Q: What does MACE-MPA-0 (machine-learned potential) give for La2P4O8BrCl in I4/mmm, No. 139?
A: The min. optical phonon freq. at Γ (imag. as negative) is -486.9 cm^-1.

Task: estimate the r2SCAN+rVV10 result for C8H6N2O2S4 in P-1, No. 2 (at 0.5 GPa).
Answer: calculated E_gap 1.32 eV